{"formula": "(111) facet of Y2O3 in the bixbyite structure, hydroxylated to 3.1 bridging OH per nm²", "case": "surface Y atom (bonded to 5 O, and to O of the adsorbate; 1.3 Å below the adsorbate-free surface's top heavy atom) beside the adsorbed product of the step OH* + CF3COOH → O2CCF3* + H2O, coverage 0.52 per nm²", "xc": "r2SCAN+rVV10", "remark": "the product may have lower forms", "shortest Y–O bond length [Å]": 2.17, "length of the longest yttrium–oxygen bond [Å]": 2.38, "Y–O bond length to the adsorbate [Å]": 2.40}